DFT results

Q: What does rev-vdW-DF2//r2SCAN+rVV10 give for the etch step (*O)2SiF2 + HF(g) + NH3(g) → (*O)SiF3 + *OH + NH3(g) (HF breaking the Si-O back bond, with NH3 as the proton's relay) on amorphous SiO2 with 4.1 F per nm² (at the Si that starts bonded to F at 1.56, F at 1.58, O at 1.60 and O at 1.61 Å, whose 1.61 Å bond breaks, 1.45 nm² cell) (remark: not checked against measurements; a lower adsorbed state, with the proton already passed, may exist; one patch of a glass that a learned potential made; one site of one small amorphous model; the surface is metastable, as it has a lower form)?
A: The coadsorption energy E_coads of both reactant molecules (negative = bound) is -1.27 eV.